DFT results

Ba₃ZrSn₂O₉ (P3̄m1) by SevenNet-l3i5 (machine-learned potential) → ΔHf -2.55 eV/atom
Cd4SSeTe2 (P3m1) by GGA-PBE (remark: doubtful: the gap is so narrow that the bands may be crossed or inverted) → computed energy gap 0.08 eV